r²SCAN-D4/SMD//B3LYP-D4 gives the aqueous cleavage of the In-O bond of InF2(H2O)-OIn(OH)2(H2O) (a cluster model of In2O3) by H2O2 (keeping its O-O bond) (3 further explicit waters, etchant at 1 mol/L, a path on which the metal first binds the new group) (remark: this method missed its lab check; a structure keeps a stray imaginary mode; includes the metal's uptake of water; the metal may hold too few waters; forms with a further bridge, which can be much lower, were left out) a Gibbs free energy of TS3 (In-O bond cleavage) relative to the separated reactants at 25 °C of -43.8 kJ/mol.
ωB97M-V/C-PCM//B3LYP-D4 predicts that Si–O bond scission in aqueous Si(OSiH₃)F₂-OSiH₃, a molecular model of SiO₂, by H2O with the aid of H₃PO₄ (3 further explicit waters, etchant at 1 mol/L, associative path) (remark: this method missed its lab check) has a Gibbs free energy change at 25 °C from the isolated reactants to the third transition state (transfer of hydrogen) of 45.4 kJ/mol and a ΔG(separated reactants → adduct IM3) at 25 °C of 43.1 kJ/mol.